Computed values

Calculations on an In atom (bonded to 5 O at 2.06 to 2.26 Å) in low-density non-crystalline InGaZnO4 (mass density 4.75 g/cm³) (undefected host, quenched structure no. 6) with LAK on r2SCAN geometries (remark: such values missed their lab check, which had only other elements; a learned potential made the glass) yield a ¹¹⁵In nuclear quadrupole coupling constant (C_Q) of 313 MHz.